Simulation summary

| Formula | Space group | Case | Functional | Remark | Result |
|---|---|---|---|---|---|
| reaction Ru(chd)(CO)3* → Ru(CO)3* + chd* on Ru(10-15) precovered with 5.9 CO per nm² | - | 1.69 nm² cell, chd: 1,3-cyclohexadiene | harmonic transition-state theory on rev-vdW-DF2 | this method missed its lab check on clean surfaces' barriers; the barrier may be far too high, as the path may not begin at the reactant's lowest pose; may be too fast, as any rise to the separated fragments isn't counted; DFT didn't follow the whole path | 200 °C forward rate constant, log10(k/s⁻¹) 1.6; 300 °C forward rate constant, log10(k/s⁻¹) 3.9; 400 °C forward rate constant, log10(k/s⁻¹) 5.4 |
| fluorinated monoclinic HfO2(-111), with 18.3 F per nm² | - | one impact of a neutral 5 eV F atom, incident along the normal, aimed at a point 0.1 Å from the highest Hf atom, on a line that passes 0.54 Å from F 1.8 Å above the top and 0.10 Å from Hf at the top, slab at 0 K, depths below the host's highest atom, negative above it | r2SCAN molecular dynamics | the total energy wasn't well conserved; one trajectory, not a mean | instantaneous projectile kinetic energy (t = 1.3 fs) 5.02 eV; instantaneous projectile kinetic energy (t = 10.1 fs) 5.06 eV; instantaneous projectile kinetic energy (t = 19 fs) 3.98 eV; instantaneous projectile kinetic energy (t = 23.7 fs) 1.99 eV; instantaneous projectile kinetic energy (t = 35.1 fs) 1.14 eV; instantaneous projectile kinetic energy (t = 54.6 fs) 1.11 eV |
| single interstitial Hf atom in a-TaB2 | - | relaxed from the largest voids, mean over sites | r²SCAN | a learned potential made the glass | net Bader charge on Hf at the saddle point of the lowest-barrier jump 1.52 e; volume of the Bader basin of Hf at the easiest hop's saddle 12.8 Å³; on-site magnetic moment of hafnium at the saddle point of the lowest-activation-energy hop 0 μ_B; nearest-neighbor distance of Hf at the saddle point of the lowest-barrier hop 2.23 Å |
| NiSi | Pnma, No. 62 | defect complex of Ga_Si with off-centre O_Ni, MnP type structure, 96-site supercell, 2.03 Å apart, on lattice sites 2.31 Å apart, sharing no host neighbours, O beside 2 Si | r²SCAN | - | relaxation volume difference ΔΩ_rel (pair minus sum of isolated defects) 0.1 Å³; maximum displacement d_max of the host atoms 0.29 Å; Ga Bader charge 0.69 e; minimum Ga-Ni distance 2.35 Å; off-centre shift of gallium relative to its lattice site 0.17 Å; O Bader charge -1.63 e |
| GaP | F-43m, No. 216 | O_P substitutional defect in the P core of a pure-edge Lomer dislocation, Burgers vector 1/2⟨110⟩, line along ⟨110⟩, glide plane (001), core structure: 5/7 ring, one defect per 15.4 Å of line | dielectric-dependent r2SCAN hybrid on r2SCAN geometries | the same calculation in r2SCAN missed its lab check in Si; includes the potential of a charged line, which depends on the cell; the crystal between the cell's cores is strongly sheared | defect–dislocation interaction energy at E_F = E_g/2 above the VBM, attraction counted as positive, charge -1 at the core and +1 in bulk 1.77 eV |
| polar o-ZrO2 co-doped on the cation sublattice with Ca (6.25%) and Ta (12.5%) | - | stress-free, one quasi-random Zr26Ta4Ca2O64 cell, uniform polarization reversal through the tetragonal structure | HSE06 on r2SCAN+rVV10 geometries | - | theoretical VBM–CBM gap (at the transition state) 5.39 eV |
| fluorinated m-HfO2(-111) with 18.3 F/nm² | - | reaction Hf* + 4 F* + 4 CH3OH(g) → Hf vacancy + Hf(OCH3)4(g) + 4 HF(g) at a top Hf atom (originally bonded to 6 F; already out on the surface, 6.3 Å from its lattice site), in a rebuilt form of the surface, 1.31 nm² cell | r2SCAN+rVV10 | this method missed its lab check on which materials etch; the surface has many rebuilt forms, and lower ones may exist; the surface is metastable, as it has a lower form | overall reaction energy, normalized per atom removed 4.48 eV |
| slab model of the orthorhombic Pca21 Hf0.5Zr0.5O2 (001) surface (free-standing, 6 cation layers) | - | polar axis c, Hf and Zr in alternate planes, 1×2 cell, with 2 × (OH⁻ added on the positive face and H⁺ added on the negative face), doped with 2 Sc for Hf and 1 O vacancy per 53 Å² cell, dopants in the outermost cation layer at the polarization's negative face | r2SCAN+rVV10 | not checked against measurements | ⟨ECoN⟩ of Sc 4.85; mean Sc bond distance 2.060 Å; ⟨q_Bader⟩ of Sc 2.08 e; closest Sc···Sc contact distance 3.72 Å; shortest Sc–vacancy distance d(Sc–V_O) 2.27 Å; average change in bond vectors far from the dopants 0.01 Å |